r²SCAN gives Cl substituting for O in corundum-type V₂O₃ (1 in 24) (remark: doubtful) a lattice constant a of 4.995 Å, a lattice constant c of 14.15 Å, a mean distance from the doped site to its 4 nearest neighbours of 2.296 Å and a change in volume per atom of 2.338 %. MS1 predicts that the (010) face of ordered Ga₀.₅Al₀.₅As₀.₅Sb₀.₅ [Cm, monoclinic] (8.0 Å film) (remark: doubtful: it includes the strain energy of another functional's geometry) has a surface energy of 0.5 J/m².